First-principles data

At the ωB97M-V//ωB97X-D3(BJ) level, the reactant complex of the gas-phase protolysis Ni(tmeda)Cl2 + CH3CH(CH3)OH → Ni(CH3CH(CH3)O)(tmeda)Cl + HCl (triplet; tmeda: tetramethylethylenediamine) (remark: not checked against measurements) shows a relative enthalpy at 298 K (vs. separated reactants) of -64.9 kJ/mol. According to ωB97M-V//ωB97X-D3(BJ), the reactant-side complex (gas-phase ligand exchange, InF₃ + Ga(CH₃)₃ → In(CH₃)F₂ + Ga(CH₃)₂F) (spin-zero state) (remark: not checked against measurements) has a relative enthalpy at 298 K (vs. separated reactants) of -62.0 kJ/mol.